1. Lu4Pt2CoNiSb4 in R3m: MACE-MPA-0 (machine-learned potential) (remark: doubtful: the cell and its end members may not have kept one structure) energy of mixing ΔE_mix (reference states: Lu2PtNiSb2 and Lu2PtCoSb2, both in space group R3m) -3.178 meV/atom